crystal & symmetry & method & local spin moment on Eu [μB] & measured \\
\hline
rock-salt europium monoxide & - & B3LYP & 6.78 & ordered moment 6.9 μB (rock salt, for Eu) \\
EuB$_{6}$ (europium hexaboride) & Pm-3m, #221 & optB88-vdW & 6.68 & - \\